When the Mo_Al defect in ordered Ga0.125Al0.875N (#8) (atomically ordered alloy, substitution at the 4b Wyckoff site, 4 neighbouring N atoms, average site–N distance 1.89 Å) is calculated with DFT-r2SCAN (remark: this charge state isn't settled), the Q_Bader(Mo), q = 0 is 1.53 e and the Q_Bader(Mo), q = -1 is 1.14 e.
When Mo on Ti's site in rutile TiO2 (P42/mnm) is calculated with DFT-r2SCAN, the Q_Bader(Mo), q = +2 is 2.94 e, the Q_Bader(Mo), q = +1 is 2.67 e, the Q_Bader(Mo), q = 0 is 2.42 e and the Q_Bader(Mo), q = -1 is 2.21 e.